We ran r²SCAN on RbEr2Cu3S5 [#63] and found that its crystal density is 5.78 g/cm³ and its ΔE vs. competing phases is -5 meV atom⁻¹. We ran r²SCAN on the (100) face of Cu2SnSe2S [#36] and found that its E_vac − E_VBM is 4.87 eV. We ran HSE06 on CuTaO3 [C2/m] and found that its magnetic moment per atom is 0.00 μ_B/atom. We ran HSE06 on ordered Mg0.8Hg0.2S [#160] and found that its atomic volume is 23.3 A^3/atom. We ran HSE06 on ReAlGe [#129] and found that its calculated direct gap Eg^dir is 1.38 eV. We ran r²SCAN on spinel NiCo2S4 and found that its compression modulus is 135 GPa. We ran r2SCAN+rVV10 on Bi2Sb2Te3 [#166] and found that its ΔEf is -0.10 eV per atom. We ran r²SCAN on YB4 [#127] and found that its r2SCAN resistivity of a square wire of width 8 nm at 300 K, including any spin-orbit correction is 33.2 micro-ohm cm, its electron Drude lifetime τD at T = 300 K from r2SCAN, with spin–orbit correction if any is 24.0 fs, its r2SCAN Ziman electron-phonon resistivity at 77 K, SOC-corrected where applicable is 1.56 micro-ohm cm, its r²SCAN intraband plasma frequency with spin-orbit coupling correction, if any is 3.36 eV, its relative increase in electron-phonon resistivity with temperature at 300 K in r²SCAN (spin-orbit correction included, if any) is 0.482 % per K and its ratio of the largest to the smallest principal resistivity is 1.91. We ran r²SCAN on the (211) face of Ba2HfTiO6 [#225] and found that its surface energy σ is 1.26 J/m2. When PdAuTl2 [#164] is calculated with Ziman's formula (on r2SCAN's electron-phonon coupling, with PBEsol's spin-orbit correction), the relative increase in electron-phonon resistivity with temperature at 300 K in r²SCAN (spin-orbit correction included, if any) is 0.339 % per K. We ran r²SCAN on the (121) face of olivine-type Mg2SiSe4 and found that its surface energy σ is 0.43 J/m2. When Re2SbO6 [C2/c] is calculated with r²SCAN, the ΔEf is -1.62 eV per atom. When Mo3Al2Si4 [C2] is calculated with r²SCAN, the clean-limit London penetration depth (r2SCAN, with any spin-orbit correction) is 89 nm, the intrinsic coherence length ξ0 (r²SCAN, SOC-corrected where applicable) is 408 nm, the λ⟨ω²⟩ (r2SCAN, with any SOC correction) is 444 meV² and the logarithmic average phonon frequency ω_log in r2SCAN, including any spin-orbit correction is 29.5 meV. We ran r²SCAN on Li2Ag5Cd5 [C2/m] and found that its r2SCAN plasma frequency is 7.53 eV, its r2SCAN square-wire resistivity ρ (w = 8 nm, T = 300 K) is 16.6 micro-ohm cm, its phonon-limited resistivity at 77 K from the Ziman formula (r2SCAN) is 1.29 micro-ohm cm, its Drude momentum relaxation time at T = 300 K calculated with r²SCAN is 13.6 fs, its temperature coefficient of the phonon-limited resistivity at 300 K in r2SCAN is 0.349 % per K and its ratio of the largest to the smallest principal resistivity is 1.16. When SnSi2Te6 [#15] is calculated with derived from AMSET without the carriers' screening of phonons (r2SCAN's bands fitted to HSE06's, with spin-orbit coupling), and from the phonons' Boltzmann equation (r2SCAN+rVV10), the ZT_max (p-type, T = 600 K, κph scaled from 300 K) is 0.583. We ran r²SCAN on the (100) surface of SnGeO4 [Cmmm] and found that its surface energy σ is 1.35 J/m2. When Zr6MnBi2 [#189] is calculated with r²SCAN, the compression modulus is 99 GPa. When Bi2SeS2 [R-3m] is calculated with r2SCAN with independent particles and HSE06's gap, at long wavelengths, the static birefringence Δn (IPA) is 0.305 and the long-wavelength refractive index (IPA) is 3.40. We ran r²SCAN on Ti3Ni13 [P-6m2] and found that its crystal density is 8.42 g/cm³, its ΔE vs. competing phases is 42 meV atom⁻¹, its cohesive energy is 4.95 eV per atom and its density of states at the Fermi level is 0.85 per eV per atom. When HgGa4P4Se [R3m] is calculated with r²SCAN, the electronic dielectric permittivity εel (r2SCAN meta-GGA) is 9.79. We ran r2SCAN, for the best-conducting or the mean polarisation on Ga2As2Te5 [#164] (remark: above a zero of ε1 at 0.70 eV that is too damped to count) and found that its energy ħω_pl of the lowest plasma resonance (highest-conductivity or mean polarisation) is 17.29 eV. We ran r²SCAN on Mn2Ga3 [#164] (remark: the magnetic order is undecided) and found that its largest atomic magnetic moment is 3.38 Bohr magnetons, its saturation magnetization is 0.96 T, its magnitude of the spin polarisation of the Fermi-level density of states is 33 % and its E(lowest non-FM order) − E(FM) is 0.0 meV per magnetic atom. We ran r²SCAN on perovskite YScO3 and found that its atomic volume is 12.2 A^3/atom. We ran Boltzmann equation in r2SCAN on wurtzite ZnSe and found that its proportion of κL due to wave-like phonon tunnelling at 300 K (Boltzmann equation, r2SCAN) is 0.31 %, its κph anisotropy ratio (max/min, 300 K, r2SCAN-BTE) is 1.06, its r2SCAN BTE phonon thermal conductivity κph in the direction of poorest heat conduction at 300 K is 16.62 W m⁻¹ K⁻¹, its mean relative phonon linewidth at 300 K (BTE, r2SCAN) is 0.91 % and its average κL (r2SCAN, 300 K) is 16.9 W m⁻¹ K⁻¹. Experiment gives ZnSe (F-43m) a thermal conductivity of 0.19 W/(cm K) (300 K, lattice part).